{"compound": "CdBiSb", "space_group": "P1", "method": "DFT-HSE06", "computed band gap [eV]": 0.00}
{"compound": "monoclinic Np2NaRb3Se6", "space_group": "C2/m, No. 12", "method": "DFT-HSE06", "computed band gap [eV]": 2.49}
{"compound": "defect chalcopyrite mercury gallium selenide", "space_group": "I-4, No. 82", "method": "GW (G₀W₀@r2SCAN)", "computed band gap [eV]": 2.13, "expt.": "band gap 1.95 eV (300 K, unpolarized, optical absorption)"}
{"compound": "Cs4Na2BiAs", "space_group": "P-6m2", "method": "DFT-HSE06", "computed band gap [eV]": 0.68}